Calculated properties

Calculations on orthorhombic Al₂ZnSrS₅ (space group C222, orthorhombic) with r2SCAN meta-GGA yield a net magnetic moment μ of 0.00 μB/atom.